crystal	space group	case	functional	remark	effective mass of electrons [m_0]	experimental value
ordered Sc0.5Ga0.5N	R-3m, #166	+1.5% uniaxial strain along [11-20]	LDA	doubtful	0.50	-
ordered Cd0.5Zn0.5S	P3m1, #156	+3% uniaxial strain along [11-20]	GLLB-SC	-	0.18	-
rutile SnO2	P42/mnm, #136	-	r2SCAN	-	0.22	electron mass = 0.3 m_e (density-of-states)
ordered Ga0.75Al0.25P0.75As0.25	Cm, #8	+3% biaxial strain in the (001) plane	PBE+D3	-	0.09	-
ordered PbZr0.5Ti0.5O3	I4mm, #107	-	LAK	doubtful	0.99	-
ordered GaSe0.25S0.75	-	atomically thin sheet, +1.6% uniaxial strain in its plane, at right angles to a shortest lattice vector	PBEsol	-	0.19	-
YNbO4 (yttrium niobium oxide)	Cmmm, #65	at 7.5 GPa	PBEsol	-	0.82	-
YAlN2 (yttrium aluminum nitride)	R-3m, #166	-	rev-vdW-DF2	-	0.31	-
Ge2Ga2O5	P-3m1, #164	-	r2SCAN	-	0.90	-
ordered Ge0.2Si0.8C	I-4, #82	-2% uniaxial strain along [110]	GFN1-xTB (tight binding)	-	0.42	-
YScO3 (yttrium scandium oxide)	P2/m, #10	-	PBE	-	1.19	-
21R-SiC	R3m, #160	-0.75% uniaxial strain along [1-100]	PBEsol	-	0.51	unstrained SiC (alpha, wurtzite, P63mc): electron mass = 0.6 m_e (300 K)
Ba4Ti3O10 (barium titanium oxide)	Cmce, #64	+2.4% uniaxial strain along [010], other dimensions held	PBEsol	-	0.65	-
Ga4TeSe3	P3m1	+1% uniaxial strain along [0001], other dimensions held	PBE+D3(BJ)	-	0.09	-
InAsO4	P3121, #152	+2.4% biaxial strain in the (0001) plane, other dimensions held	LDA	-	0.40	-
cubic CsSnCl3	Pm-3m	-	optB88-vdW	-	0.20	-
La3ReO8	Cmcm	-	PBE	doubtful	2.54	-
ordered ScGa0.5Al0.5O3	Cm, #8	-	PBEsol	-	0.48	-
CdInGaSe4	I-4	-4.5% biaxial strain in the (110) plane	r2SCAN	-	0.15	-
ordered Sr0.5Ca0.5HfO3	Fm-3m, #225	-	PBEsol	-	0.48	-
calcite LuBO3	R-3c, #167	+2% biaxial strain in the (0001) plane	r2SCAN	-	0.44	-
H12CuSnN2O6	P-1, #2	-	PBEsol+D3	doubtful	3.29	-
ordered In0.25Ga0.75Se0.75S0.25	P3m1, #156	+2% biaxial strain in the (0001) plane, other dimensions held	LDA	-	0.11	-
SiO2	P6222, #180	-	SCAN	-	0.52	SiO2 (amorphous): electron mass = 0.5 m_e (film, tunnelling effective mass, thermally grown thin oxide, Fowler-Nordheim tunnelling)
MgSnS2 (magnesium tin sulfide)	-	atomically thin sheet	LDA	-	0.27	-
In5GaP6 (indium gallium phosphide)	P-4m2, #115	-	PBE	-	0.05	-
La3NbO7	Cmcm	-1.5% uniaxial strain along [100]	PBE	doubtful	1.34	-
Mg3Zn2O5	R-3m	-1.5% uniaxial strain along [0001]	PBE	-	0.31	-
AlB3N4	Amm2, #38	at 1.5 GPa	LDA	-	0.77	-
ordered LiTa0.5Nb0.5O3	C2, #5	-	PBEsol	-	1.67	-
ordered PbHf0.5Ti0.5O3	Fm-3m, #225	+1% biaxial strain in the (001) plane	LDA	doubtful	0.78	-
SnHfSi2O8	Imm2	on the lattice of SnGeSi2O8	mBJ	-	0.43	-